Calculated properties

the reaction Al(CH3CH(CH2)CH3)F2* → Al(CH3CH(CH2)CH3)F* + F* on Al-terminated Al3Ti(110) by harmonic transition-state theory on RPBE//rev-vdW-DF2 -> log10 of the forward rate constant in s⁻¹ (200 °C) 7.5, log10 of the forward rate constant in s⁻¹ (300 °C) 8.5, log10 of the forward rate constant in s⁻¹ (400 °C) 9.2, log10 of the backward rate constant in s⁻¹ (300 °C, per site at unit coverages) 11.5, log10 of the reaction probability per collision from the gas (300 °C) -0.8
alpha-aluminium oxide (R$\bar{3}$c), hafnium–hydrogen defect pair ($\mathrm{Hf_{Al}}$–$\mathrm{H_{i}}$), charge 0, C3 symmetry, local vibrational mode: the 2nd highest of 2, 2-fold degenerate by DFT (r2SCAN) -> share of the mode's kinetic energy (on the defect's H) 0.93
reaction Ru(acac)2(CO)2(g) + 1/3 CH3CH(CH3)OH(g) → Ru(s) + Hacac(g) + 1/3 CH3C(CH3)O(g) + 10/3 CH2CO(g) + 1/3 CO2(g), Hacac: acetylacetone (enol), acac: acetylacetonate by optB88-vdW//rev-vdW-DF2 (remark: this method missed its lab check, putting depositions too far uphill) -> electronic reaction energy 4.90 eV, reaction free energy with each gas at 1 bar (200 °C) 1.50 eV, reaction free energy with each gas at 1 bar (300 °C) 0.88 eV, reaction free energy with each gas at 1 bar (400 °C) 0.26 eV
reduced-density amorphous InGaZnO$_4$ (ρ = 5.24 g cm⁻³), O atom (bonded to 2 In and 1 Ga at 1.82 to 2.15 Å), defect-free, melt-quenched sample 4 by LAK on r²SCAN geometries (remark: such values missed their lab check; a learned potential made the glass) -> quadrupole coupling C_Q of ¹⁷O 4.58 MHz
the reaction CH3O* → HCHO* + H* on Si-terminated C49-TiSi2(021) (axes a < c < b) by RPBE//rev-vdW-DF2 -> activation barrier from the adsorbed reactant 1.88 eV
isolated slab with 5 metal-atom layers built from bulk P21/c HfO$_2$ in the (111) orientation, 1 H$_2$O(ads) per side per cell, cell area 49 Å² by r²SCAN+rVV10 (remark: not checked against measurements; sensitive to the arrangement of H; the k-mesh can miss a band edge) -> ionisation energy (mean of both faces) 7.05 eV, electron affinity (mean of both faces) 2.38 eV, theoretical band gap (counting any surface states) 4.7 eV
the aqueous cleavage of the Ge-Ge bond of Ge(GeH3)(OH)2-GeH3 (a cluster model of germanium) by F⁻ with NH4⁺, 3 further explicit waters, etchant at 1 mol/L, its parts already together, associative path by ωB97M-V/SMD//B3LYP-D4 (remark: this method missed its lab check; the change with temperature is unreliable; ωB97M-V's barriers for Ge and SiGe are far above those from measured etch rates) -> Gibbs energy barrier at 80 °C (largest rise from the reactants or any minimum reached first) 128.3 kJ/mol, log10 of the Eyring rate per bond in s⁻¹ (80 °C, 1 mol/L of preassociated etchant) -6.1
Si–O bond-breaking reaction in the etching of SiGe oxide by aqueous HF with H$_3$O⁺, modeled by the Si(OH)$_3$-OGe(OH)$_3$ cluster, 3 extra explicit H2O, [preassociated etchant] = 1 M, associative alternative to the lowest-energy path found by LC-ωPBE-D3(BJ)/SMD//B3LYP-D4 (remark: this method missed its lab check) -> Gibbs energy barrier at 25 °C (largest rise from the reactants or any minimum reached first) 65.7 kJ/mol
gas-phase reaction Rh(Me-amd)(CO)2 → Rh(CO)2 + Me-amd, Me-amd: N,N'-dimethylacetamidinate by ωB97M-V//PBE0-D3(BJ) (remark: not checked against measurements; unsure, as CCSD(T) disagrees) -> reaction enthalpy at 298 K 369.4 kJ/mol
hydroxylated m-ZrO$_2$($\bar{1}$11) surface (4.5 bridging OH/nm²), reaction MoCl5 → MoCl4* + Cl* at a full inhibitor layer of aniline (bound by aniline + OH* → C6H6N* + H2O; 2.3 per nm²), simulation cell cross-section 1.33 nm² by r²SCAN+rVV10 (remark: an unconfirmed saddle; other bonds change too) -> reacting Mo-O distance at the transition state 1.68 Å, reacting Cl-Zr distance at the transition state 2.59 Å, reacting Mo-Cl distance at the transition state 3.54 Å
insertion channel of the gas-phase SiF$_2$ + Al(CH$_3$)$_2$Cl reaction leading to Al(SiF$_2$CH$_3$)(CH$_3$)Cl by ωB97X-D3(BJ) -> reaction entropy at 298 K and 1 bar -157.2 J/(mol K), zero-point contribution to the reaction enthalpy 9.6 kJ/mol
solid Ni(C12H28NP2Te)2 (C12H28NP2Te has SMILES CC(C)P(N=P([Te-])(C(C)C)C(C)C)C(C)C), crystalline molecular solid, P$\bar{1}$ symmetry, primitive-cell Z = 1 by r²SCAN+rVV10//rev-vdW-DF2 (remark: the same calculation in rev-vdW-DF2 missed its lab check on differences between like compounds; melting and decomposition are ignored) -> log10 of the vapor pressure in Pa (25 °C) -14.4, log10 of the vapor pressure in Pa (225 °C) -0.3, log10 of the vapor pressure in Pa (275 °C) 1.6, log10 of the vapor pressure in Pa (325 °C) 3.2, sublimation temperature at a vapor pressure of 1 Torr 564 K
β-Si$_3$N$_4$(0001) with mixed NH$_2$ (6.0 per nm²) and NH (6.0 per nm²) termination, reaction N-HfCl2(NH2)* + NH3 → N-HfCl(NH2)2* + HCl (co-reactant's ligand exchange; following N-H* + HfCl4 → N-HfCl3* + HCl and then N-HfCl3* + NH3 → N-HfCl2(NH2)* + HCl; the grafted Hf is bonded to one N and three NH2 of the surface), periodic surface cell, 1.50 nm² by transition-state theory on r²SCAN+rVV10 (remark: this method missed its lab check on barriers; the products lie above the transition state) -> log10 of the rate of crossing the barrier in s⁻¹ (from the gas at 1 Torr, per free site, 100 °C) -4.1, log10 of the rate of crossing the barrier in s⁻¹ (from the gas at 1 Torr, per free site, 200 °C) -2.8, log10 of the rate of crossing the barrier in s⁻¹ (from the gas at 1 Torr, per free site, 300 °C) -1.9, log10 of the rate of crossing the barrier in s⁻¹ (from the gas at 1 Torr, per free site, 400 °C) -1.2, log10 of the rate constant of crossing the barrier in s⁻¹ (from an intermediate, 100 °C) -1.5, log10 of the rate constant of crossing the barrier in s⁻¹ (from an intermediate, 200 °C) 1.5
polar orthorhombic (Pca21) HfO2 with La on 6.25% of the cation sites and F on 3.12% of the anion sites, stress-free, one quasi-random Hf30La2O62F2 cell, single domain, axis 1 the long one and 3 along the polarization as counted from fluorite by hybrid DFT (HSE06) (remark: not checked against measurements) -> piezoelectric constant d33 -1.9 pm/V, piezoelectric constant d31 -5.4 pm/V, piezoelectric constant d32 -0.9 pm/V, piezoelectric constant d15 -4.8 pm/V, piezoelectric constant d24 6.2 pm/V, piezoelectric constant d33,f of a clamped film (along c) -3.49 pm/V
OH-covered Cu$_2$O(100) (5.6 bridging OH per nm²), a model for native Cu oxide, HfCl4 adsorbed on a full inhibitor layer of (dimethylamino)trimethylsilane (bound by SiMe3(NMe2) + H* → SiC3H9* + C2H7N; 2.8 per nm²), simulation cell cross-section 1.43 nm² by optB88-vdW//r²SCAN+rVV10 (remark: not checked against measurements) -> molecular adsorption energy (negative if bound) -0.49 eV
amorphous In-Zn oxide (In:Zn = 1:1), In atom (bonded to 5 O; 3.76 Å from the defect) at an O vacancy holding two H (charge +2; as one H on metal and a hydroxyl; the missing O was bonded to 4 In; nearest metals In at 2.0 Å, In at 2.1 Å, In at 2.4 Å, In at 2.6 Å and In at 3.5 Å) by HSE06 on r²SCAN geometries (remark: such values missed their lab check, which had only other elements; a learned potential made the glass) -> quadrupole coupling C_Q of ¹¹⁵In 192 MHz
α-quartz silicon dioxide (P3$_2$21), phosphorus–vacancy defect pair (PSi–VSi), charge 0, spin 1/2, about C1 symmetry, nucleus: Si with 4 O at 1.60 to 1.69 Å, 2.44 Å from the atom with the most spin by PBEsol on HSE06 geometries -> net spin on the atom (in its Voronoi cell) 0.008 electrons
clean (100) surface of TiN, reaction Ru(EtCp)2 → C14H17Ru* + H* (by C-H scission, on the surface's metal atoms; Ru(EtCp)2 = bis(ethylcyclopentadienyl)ruthenium) at a full inhibitor layer of acetic acid (bound by AcOH → C2H3O2* + ½ H2; 5.6 per nm²), 1.78 nm² supercell, gas pressure 10 Pa by transition-state theory on rev-vdW-DF2//r²SCAN+rVV10 (remark: not checked against measurements; from a constrained structure, not a true saddle; the final products' energy is unknown; with estimated vibrations) -> log10 of the net rate per site in s⁻¹, ignoring competing reactions (150 °C) -33.1, log10 of the net rate per site in s⁻¹, ignoring competing reactions (250 °C) -26.9, log10 of the net rate per site in s⁻¹, ignoring competing reactions (350 °C) -22.7
SrPd$_2$Bi$_2$ (P4/nmm), structure optimized with r2SCAN by PBEsol + Boltzmann transport with a constant relaxation time (remark: the same calculation in r2SCAN missed its lab check on Hall coefficients for a constant mean free path; without dispersion, so weakly bound layers or chains may lie too far apart; a component's sign depends on the scattering that is assumed; so anisotropic that a polycrystal's value can lie far from the mean) -> ordinary weak-field Hall coefficient at 295 K (negative if electron-like) (field along a) 5.80 ×10⁻¹⁰ m³/C, ordinary weak-field Hall coefficient at 295 K (negative if electron-like) (field along c) -0.865 ×10⁻¹⁰ m³/C, ordinary weak-field Hall coefficient at 295 K (negative if electron-like) (averaged over directions) 3.58 ×10⁻¹⁰ m³/C
surface step SiI$_3$(ads) → SiI$_2$(ads) + I(ads) on CsCl-structured RuSi(110) with mixed Ru/Si termination by optB88-vdW//rev-vdW-DF2 (remark: the same calculation in rev-vdW-DF2 missed its lab check) -> activation barrier from the adsorbed reactant 0.14 eV
insertion channel of the gas-phase SiH$_2$ + MoOCl$_4$ reaction leading to MoO(SiH$_2$Cl)Cl$_3$ by ωB97M-V//ωB97X-D3(BJ) (remark: this method missed its lab check on transition metals' reaction enthalpies; a species has a lower, rearranged form) -> reaction enthalpy at 298 K -299.4 kJ/mol, Gibbs energy of reaction at 100 °C and 1 bar -242.9 kJ/mol, Gibbs energy of reaction at 200 °C and 1 bar -227.1 kJ/mol, Gibbs energy of reaction at 300 °C and 1 bar -211.3 kJ/mol, Gibbs energy of reaction at 400 °C and 1 bar -195.5 kJ/mol
ZrCl(OH)⁺ + Cl + 2e⁻ channel in electron ionization of gaseous ZrCl$_2$(OH) by ωB97M-V//ωB97X-D3(BJ) (remark: not checked against measurements) -> thermochemical threshold energy at 0 K 12.03 eV
reaction Ni(EtCp)2* + O* → Ni(cyclo[C(CHCH3)CHCHCHCH])(EtCp)* + OH* on Ni(111) by rev-vdW-DF2 (remark: this method puts whole depositions too far uphill) -> reaction energy (each species adsorbed separately) -1.54 eV
dissociative attachment process e + PHBr → H⁻ + PBr in the gas phase by ωB97M-V//ωB97X-D3(BJ) (remark: not checked against measurements) -> thermochemical threshold energy at 0 K 2.32 eV